Simulation summary

Cr₂FeTlO₈ [C2/m, no. 12] | r2SCAN+U shifted to the HSE06 gap | direct absorption onset at α = 1 μm⁻¹ 3.04 eV | theoretical optical absorption onset relative to Eg 0.08 eV | direct absorption onset at α = 10 μm⁻¹ 3.25 eV | coefficient of direct absorption for 589 nm light 0.00 per μm | photovoltaic efficiency limit of a 0.5 μm film from direct optical transitions 4.2 %
Ba₂HCl₂F [P4/nmm, no. 129] | r2SCAN shifted to the HSE06 gap | direct absorption onset at α = 1 μm⁻¹ 5.15 eV | theoretical optical absorption onset relative to Eg 0.28 eV | direct absorption onset at α = 10 μm⁻¹ 6.02 eV | coefficient of direct absorption for 589 nm light 0.00 per μm | photovoltaic efficiency limit of a 0.5 μm film from direct optical transitions 0.0 %
Cs₂Np₂PO₄F₇ [P2₁/c, no. 14] | r2SCAN shifted to the HSE06 gap | direct absorption onset at α = 1 μm⁻¹ 3.54 eV | theoretical optical absorption onset relative to Eg 0.07 eV | direct absorption onset at α = 10 μm⁻¹ 5.68 eV | coefficient of direct absorption for 589 nm light 0.00 per μm | photovoltaic efficiency limit of a 0.5 μm film from direct optical transitions 0.9 %
WTiNa₂O₆ [P4mm, no. 99] | r2SCAN shifted to the HSE06 gap | direct absorption onset at α = 1 μm⁻¹ 3.87 eV | theoretical optical absorption onset relative to Eg 0.93 eV | direct absorption onset at α = 10 μm⁻¹ 3.97 eV | coefficient of direct absorption for 589 nm light 0.00 per μm | photovoltaic efficiency limit of a 0.5 μm film from direct optical transitions 0.2 %
Er₂Te₅O₁₃ [P1̄, no. 2] | r2SCAN+rVV10 shifted to the HSE06 gap (remark: 4f levels left out) | direct absorption onset at α = 1 μm⁻¹ 4.29 eV | theoretical optical absorption onset relative to Eg 0.12 eV | direct absorption onset at α = 10 μm⁻¹ 4.47 eV | coefficient of direct absorption for 589 nm light 0.00 per μm | photovoltaic efficiency limit of a 0.5 μm film from direct optical transitions 0.0 %
dittmarite-type KMgPO₄·H₂O | r2SCAN shifted to the HSE06 gap | direct absorption onset at α = 1 μm⁻¹ 7.99 eV | theoretical optical absorption onset relative to Eg 1.03 eV | direct absorption onset at α = 10 μm⁻¹ 8.60 eV | coefficient of direct absorption for 589 nm light 0.00 per μm | photovoltaic efficiency limit of a 0.5 μm film from direct optical transitions 0.0 %
VInTe₂O₈ [P2₁/c, no. 14] | r2SCAN+rVV10 shifted to the HSE06 gap | direct absorption onset at α = 1 μm⁻¹ 4.10 eV | theoretical optical absorption onset relative to Eg 0.02 eV | direct absorption onset at α = 10 μm⁻¹ 4.57 eV | coefficient of direct absorption for 589 nm light 0.00 per μm | photovoltaic efficiency limit of a 0.5 μm film from direct optical transitions 0.0 %
SnAlBrCl₄ [C2/m, no. 12] | r2SCAN+rVV10 shifted to the HSE06 gap | direct absorption onset at α = 1 μm⁻¹ 4.28 eV | theoretical optical absorption onset relative to Eg 0.05 eV | direct absorption onset at α = 10 μm⁻¹ 4.33 eV | coefficient of direct absorption for 589 nm light 0.00 per μm | photovoltaic efficiency limit of a 0.5 μm film from direct optical transitions 0.0 %
WNiCa₂O₆ [C2/m, no. 12] | r2SCAN+U shifted to the HSE06 gap | direct absorption onset at α = 1 μm⁻¹ 4.33 eV | theoretical optical absorption onset relative to Eg 0.06 eV | direct absorption onset at α = 10 μm⁻¹ 4.54 eV | coefficient of direct absorption for 589 nm light 0.00 per μm | photovoltaic efficiency limit of a 0.5 μm film from direct optical transitions 0.0 %
In₂Ra₃O₅F₂ [I4/mmm, no. 139] | r2SCAN shifted to the HSE06 gap | direct absorption onset at α = 1 μm⁻¹ 3.76 eV | theoretical optical absorption onset relative to Eg 0.92 eV | direct absorption onset at α = 10 μm⁻¹ 5.10 eV | coefficient of direct absorption for 589 nm light 0.00 per μm | photovoltaic efficiency limit of a 0.5 μm film from direct optical transitions 0.3 %
CsLiAc2O4 [Cmcm] | r2SCAN shifted to the HSE06 gap | direct absorption onset at α = 1 μm⁻¹ 4.88 eV | theoretical optical absorption onset relative to Eg 0.49 eV | direct absorption onset at α = 10 μm⁻¹ 5.52 eV | coefficient of direct absorption for 589 nm light 0.00 per μm | photovoltaic efficiency limit of a 0.5 μm film from direct optical transitions 0.0 %
In₂ScNaF₆ [R3m, no. 160] | r2SCAN shifted to the HSE06 gap | direct absorption onset at α = 1 μm⁻¹ 4.36 eV | theoretical optical absorption onset relative to Eg 0.25 eV | direct absorption onset at α = 10 μm⁻¹ 4.45 eV | coefficient of direct absorption for 589 nm light 0.00 per μm | photovoltaic efficiency limit of a 0.5 μm film from direct optical transitions 0.0 %
NaSeF₅ [Pnma, no. 62] | r2SCAN shifted to the HSE06 gap | direct absorption onset at α = 1 μm⁻¹ 7.00 eV | theoretical optical absorption onset relative to Eg 0.03 eV | direct absorption onset at α = 10 μm⁻¹ 7.03 eV | coefficient of direct absorption for 589 nm light 0.00 per μm | photovoltaic efficiency limit of a 0.5 μm film from direct optical transitions 0.0 %
SnSc₂MnO₆ [R3, no. 146] | r2SCAN+U shifted to the HSE06 gap | direct absorption onset at α = 1 μm⁻¹ 4.30 eV | theoretical optical absorption onset relative to Eg 0.68 eV | direct absorption onset at α = 10 μm⁻¹ 4.65 eV | coefficient of direct absorption for 589 nm light 0.00 per μm | photovoltaic efficiency limit of a 0.5 μm film from direct optical transitions 0.1 %
W₂Gd₂O₉ [P1̄, no. 2] | r2SCAN shifted to the HSE06 gap | direct absorption onset at α = 1 μm⁻¹ 4.69 eV | theoretical optical absorption onset relative to Eg 0.20 eV | direct absorption onset at α = 10 μm⁻¹ 5.13 eV | coefficient of direct absorption for 589 nm light 0.00 per μm | photovoltaic efficiency limit of a 0.5 μm film from direct optical transitions 0.0 %
YPm₂K₃Se₆ [C2/m, no. 12] | r2SCAN+rVV10 shifted to the HSE06 gap (remark: 4f levels left out) | direct absorption onset at α = 1 μm⁻¹ 3.36 eV | theoretical optical absorption onset relative to Eg 0.69 eV | direct absorption onset at α = 10 μm⁻¹ 3.48 eV | coefficient of direct absorption for 589 nm light 0.00 per μm | photovoltaic efficiency limit of a 0.5 μm film from direct optical transitions 1.6 %
ZrHg₃S₂Cl₆ [P2₁/c, no. 14] | r2SCAN+rVV10 shifted to the HSE06 gap | direct absorption onset at α = 1 μm⁻¹ 4.16 eV | theoretical optical absorption onset relative to Eg 0.24 eV | direct absorption onset at α = 10 μm⁻¹ 4.47 eV | coefficient of direct absorption for 589 nm light 0.00 per μm | photovoltaic efficiency limit of a 0.5 μm film from direct optical transitions 0.0 %
Na₂SeF₆ [P3̄1m, no. 162] | r2SCAN shifted to the HSE06 gap | direct absorption onset at α = 1 μm⁻¹ 5.70 eV | theoretical optical absorption onset relative to Eg 0.00 eV | direct absorption onset at α = 10 μm⁻¹ 5.97 eV | coefficient of direct absorption for 589 nm light 0.00 per μm | photovoltaic efficiency limit of a 0.5 μm film from direct optical transitions 0.0 %
CeSrK₂F₈ [I4̄m2, no. 119] | r2SCAN shifted to the HSE06 gap | direct absorption onset at α = 1 μm⁻¹ 4.86 eV | theoretical optical absorption onset relative to Eg 0.11 eV | direct absorption onset at α = 10 μm⁻¹ 4.99 eV | coefficient of direct absorption for 589 nm light 0.00 per μm | photovoltaic efficiency limit of a 0.5 μm film from direct optical transitions 0.0 %
NaScMo2O8 [P-3m1] | r2SCAN shifted to the HSE06 gap | direct absorption onset at α = 1 μm⁻¹ 5.36 eV | theoretical optical absorption onset relative to Eg 0.16 eV | direct absorption onset at α = 10 μm⁻¹ 5.46 eV | coefficient of direct absorption for 589 nm light 0.00 per μm | photovoltaic efficiency limit of a 0.5 μm film from direct optical transitions 0.0 %
TcPbO₄Br [C2/m, no. 12] | r2SCAN+rVV10 shifted to the HSE06 gap | direct absorption onset at α = 1 μm⁻¹ 2.88 eV | theoretical optical absorption onset relative to Eg 0.21 eV | direct absorption onset at α = 10 μm⁻¹ 3.10 eV | coefficient of direct absorption for 589 nm light 0.00 per μm | photovoltaic efficiency limit of a 0.5 μm film from direct optical transitions 5.9 %
ZrSrBr₆ [C2/m, no. 12] | r2SCAN+rVV10 shifted to the HSE06 gap | direct absorption onset at α = 1 μm⁻¹ 3.86 eV | theoretical optical absorption onset relative to Eg 0.20 eV | direct absorption onset at α = 10 μm⁻¹ 4.02 eV | coefficient of direct absorption for 589 nm light 0.00 per μm | photovoltaic efficiency limit of a 0.5 μm film from direct optical transitions 0.2 %
YAtBr₂ [C2/m, no. 12] | r2SCAN shifted to the HSE06 gap+SOC | direct absorption onset at α = 1 μm⁻¹ 3.46 eV | theoretical optical absorption onset relative to Eg 0.32 eV | direct absorption onset at α = 10 μm⁻¹ 3.69 eV | coefficient of direct absorption for 589 nm light 0.00 per μm | photovoltaic efficiency limit of a 0.5 μm film from direct optical transitions 1.2 %
HgS₂O₇ [P2₁/c, no. 14] | r2SCAN shifted to the HSE06 gap | direct absorption onset at α = 1 μm⁻¹ 5.06 eV | theoretical optical absorption onset relative to Eg 0.44 eV | direct absorption onset at α = 10 μm⁻¹ 5.49 eV | coefficient of direct absorption for 589 nm light 0.00 per μm | photovoltaic efficiency limit of a 0.5 μm film from direct optical transitions 0.0 %
Rb4P2O7 [P63/mmc] | r2SCAN shifted to the HSE06 gap | direct absorption onset at α = 1 μm⁻¹ 6.80 eV | theoretical optical absorption onset relative to Eg 1.45 eV | direct absorption onset at α = 10 μm⁻¹ 8.18 eV | coefficient of direct absorption for 589 nm light 0.00 per μm | photovoltaic efficiency limit of a 0.5 μm film from direct optical transitions 0.0 %
GaPbCl₃ [C2/m, no. 12] | r2SCAN shifted to the HSE06 gap+SOC | direct absorption onset at α = 1 μm⁻¹ 3.29 eV | theoretical optical absorption onset relative to Eg 0.18 eV | direct absorption onset at α = 10 μm⁻¹ 3.73 eV | coefficient of direct absorption for 589 nm light 0.00 per μm | photovoltaic efficiency limit of a 0.5 μm film from direct optical transitions 2.2 %
PbBaF₆ [R3̄m, no. 166] | r2SCAN shifted to the HSE06 gap | direct absorption onset at α = 1 μm⁻¹ 5.79 eV | theoretical optical absorption onset relative to Eg 0.47 eV | direct absorption onset at α = 10 μm⁻¹ 6.22 eV | coefficient of direct absorption for 589 nm light 0.00 per μm | photovoltaic efficiency limit of a 0.5 μm film from direct optical transitions 0.0 %
Ni2FeNbO6 [R3] | r2SCAN+U shifted to the HSE06 gap | direct absorption onset at α = 1 μm⁻¹ 3.54 eV | theoretical optical absorption onset relative to Eg 0.01 eV | direct absorption onset at α = 10 μm⁻¹ 3.70 eV | coefficient of direct absorption for 589 nm light 0.00 per μm | photovoltaic efficiency limit of a 0.5 μm film from direct optical transitions 1.1 %
K₃RbCs₂H₆ [C2/m, no. 12] | r2SCAN+rVV10 shifted to the HSE06 gap | direct absorption onset at α = 1 μm⁻¹ 3.71 eV | theoretical optical absorption onset relative to Eg 0.06 eV | direct absorption onset at α = 10 μm⁻¹ 4.01 eV | coefficient of direct absorption for 589 nm light 0.00 per μm | photovoltaic efficiency limit of a 0.5 μm film from direct optical transitions 0.5 %
RbFeH₂P₂O₆ [P6₃mc, no. 186] | r2SCAN+U shifted to the HSE06 gap | direct absorption onset at α = 1 μm⁻¹ 3.94 eV | theoretical optical absorption onset relative to Eg 0.20 eV | direct absorption onset at α = 10 μm⁻¹ 4.21 eV | coefficient of direct absorption for 589 nm light 0.00 per μm | photovoltaic efficiency limit of a 0.5 μm film from direct optical transitions 0.1 %
TiZnSb₂O₆ [P1, no. 1] | r2SCAN shifted to the HSE06 gap | direct absorption onset at α = 1 μm⁻¹ 4.04 eV | theoretical optical absorption onset relative to Eg 0.23 eV | direct absorption onset at α = 10 μm⁻¹ 4.27 eV | coefficient of direct absorption for 589 nm light 0.00 per μm | photovoltaic efficiency limit of a 0.5 μm film from direct optical transitions 0.0 %
PbCl2-type BaBrCl [Pnma] | r2SCAN+rVV10 shifted to the HSE06 gap | direct absorption onset at α = 1 μm⁻¹ 6.43 eV | theoretical optical absorption onset relative to Eg 0.47 eV | direct absorption onset at α = 10 μm⁻¹ 6.61 eV | coefficient of direct absorption for 589 nm light 0.00 per μm | photovoltaic efficiency limit of a 0.5 μm film from direct optical transitions 0.0 %